At the DFT-HSE06 level, RbVCl6 (Imm2) shows a calculated energy gap of 1.91 eV.
According to DFT-r2SCAN, a (100)-oriented slab of CaAl2Te4 (~12 Å thick, indexed on the ordered crystal's axes, outermost Te replaced by S) has a calculated energy gap of 2.52 eV.
At the DFT (LDA) level, LaYP2 (No. 166) shows a calculated energy gap of 0.00 eV.
According to DFT-HSE06, BaRuIrGe2 (100) (No. 119) (12.8 Å slab) has a calculated energy gap of 0.00 eV.
According to DFT-HSE06, PdAgO2 (No. 12) has a calculated energy gap of 1.53 eV.
At the DFT-HSE06 level, ordered LiTiPtAl0.25Ga0.75 (No. 107) shows a calculated energy gap of 0.00 eV.
At the DFT-HSE06 level, Ga2BP3 (Cm) shows a calculated energy gap of 1.53 eV.
At the DFT-HSE06 level, CaNiSi3 (No. 107) shows a calculated energy gap of 0.00 eV.